Computed values

bare Mo(110) versus amorphous Al2O3 with 7.2 F per nm², initial uptake of bis(ethylbenzene)molybdenum with no inhibitor, precursor at 10 Pa by transition-state theory on rev-vdW-DF2//r2SCAN+rVV10 (no better than guessing on published processes) (remark: this method missed its lab check on sticking probabilities; first steps on ideal surfaces, not a film's selectivity; one patch of a glass that a learned potential made; the slab has a lower form; this approach missed its lab check on selectivity; uptake on Mo(110) may be too high; uptake on fluorinated Al2O3 is rough) -> uptake rate ratio, Mo(110) versus fluorinated Al₂O₃ (log10), at 150 °C 19.1, uptake rate ratio, Mo(110) versus fluorinated Al₂O₃ (log10), at 250 °C 16.2, uptake rate ratio, Mo(110) versus fluorinated Al₂O₃ (log10), at 350 °C 14.3